First-principles data

low-density amorphous InGaZnO4 (5.53 g/cm³), O atom (bonded to 1 In and 2 Ga; 2.67 Å from the defect) at an O vacancy holding two H (charge 0; as two H on metals; the missing O was bonded to 2 In, 1 Ga and 1 Zn; nearest metals Ga at 1.7 Å, Zn at 2.1 Å, In at 2.5 Å, In at 2.8 Å and Ga at 2.9 Å) / r2SCAN meta-GGA (remark: not checked against measurements; a learned potential made the glass; with the core hole its sign may differ) / initial-state O 1s core-level binding energy shift relative to the O average in the defect-free film: 0.66 eV / O 1s BE shift (initial state only, same atom, defective minus pristine): -0.19 eV